Simulation summary

bixbyite In2O3 (Ia-3), Fe migration by the interstitial mechanism, path: the lowest for long-range travel, charge +2 / r²SCAN (remark: a rival form or path lies close; not checked against measurements) / migration volume (positive if pressure raises the barrier): 3.9 Å3
N on O's site in amorphous In-Ga-Zn oxide (In:Ga:Zn = 2:2:1), at an O site originally bonded to In at 2.05 Å, In at 2.07 Å, In at 2.14 Å, Fermi level at the conduction band minimum, against ½N2 and ½O2 / HSE (remark: a learned potential made the glass; not checked against measurements, and a related check on crystals missed; one site in one model) / E_f (q = +1): 5.19 eV / E_f (q = -1): 3.89 eV
gas-phase reaction ZrCl3(OSiH3) → ZrCl3 + OSiH3 / PBE0-D3(BJ) / reactant Zr-O distance to the leaving group: 1.890 angstrom / Wiberg-Mayer bond order to the leaving group (total): 1.08 / relaxed force constant of the bond that breaks: 419 N/m / total Bader charge of the departing ligand in the reactant complex: -0.59 e / electronic dissociation energy to frozen fragments: 570 kJ/mol
an O vacancy holding one H in amorphous InGaZnO4 (cooled at 3 K/ps), mean over sites / DD-PBE0 + transition-state theory with r2SCAN prefactors (remark: a learned potential made the glass; not checked against measurements; in r2SCAN it would probably ionise first at some sites) / log10(k/s⁻¹) for the lowest-barrier M–H → hydroxyl conversion at 100 °C, q = +1: -4.0 / log10(k/s⁻¹) for the lowest-barrier M–H → hydroxyl conversion at 250 °C, q = +1: 0.9 / log10(k/s⁻¹) for the lowest-barrier M–H → hydroxyl conversion at 400 °C, q = +1: 3.8
RhCl₂* on Al/Rh-terminated RhAl(110) / rev-vdW-DF2 / shortest Rh-Al distance (adsorbate Rh, surface Al): 2.36 angstrom / minimum Rh-Rh bond length between adsorbate and surface: 2.81 angstrom / shortest Cl-Rh distance (adsorbate Cl, surface Rh): 2.48 angstrom / longest rhodium-chlorine bond length in the adsorbate: 2.33 angstrom
amorphous In-Ga-O with In:Ga = 1:1, O atom (neighbours Ga at 1.87 Å (which has 4 O), In at 2.14 Å (5 O), In at 2.14 Å (4 O); 2.34 Å from the defect) at an O vacancy (charge +1; the missing O was bonded to 2 In and 1 Ga; nearest metals Ga at 1.7 Å, In at 1.9 Å, In at 2.7 Å, Ga at 3.1 Å and Ga at 3.3 Å) / HSE06 on r2SCAN geometries (remark: a learned potential made the glass; this form is never the stable one in HSE06) / N_s↑ − N_s↓ in the atom's PAW sphere: 0.006 electrons / p spin population ρ_p inside the atom's PAW sphere: 0.065 electrons
CsCl-type RuAl(110) / MnP-type NiSi(010) junction, layers listed bottom to top, 9:4 commensurate supercell, up to 2% strain, close-packed directions misaligned by 9° between successive crystals / LAK + Landauer transport (remark: the same calculation in r2SCAN missed its lab check on sharp joins of pure metals; an idealized interface; may not be converged; a lower structure may exist) / RA: 2.32 fΩ m² / mean electron reflection coefficient for incidence from the bottom RuAl layer: 79.3 % / mean backscattering probability for electrons from the upper NiSi: 49.1 % / ballistic Landauer conductance per unit area: 0.2771 ×10¹⁵ S/m²
amorphous indium gallium zinc oxide with an atomic ratio of In:Ga:Zn = 1:1:2, O atom (bonded to 1 In and 3 Zn; 3.49 Å from the defect) at an O vacancy holding one H (charge -1; as H on metal; the missing O was bonded to 1 Ga and 2 Zn; nearest metals Zn at 1.6 Å, Zn at 1.9 Å, Ga at 2.0 Å, Zn at 2.9 Å and Ga at 3.3 Å) / r²SCAN (remark: such values missed their lab check; a learned potential made the glass; it may ionize in a larger cell; metals trap two of the electrons, and in HSE06 such forms are almost never as stable as charge +1) / C_Q (e²qQ/h) of ¹⁷O: -3.00 MHz / EFG tensor asymmetry: 0.77